Calculated properties

We ran DD-PBE0 on interstitial O2 in a-InGaZnO with In:Ga:Zn = 2:1:1 (site next to a void, relaxing at q = 0 to triplet O2 with no O–metal bonds, Fermi level at the CBM, referenced to gas-phase O2) (remark: a learned potential made the glass; not checked against measurements, and a related check on crystals missed; without dispersion; one site in one model) and found that its energy of formation for charge state 0 is 0.11 eV, its energy of formation for charge state -1 is -0.43 eV and its energy of formation for charge state -2 is -0.51 eV.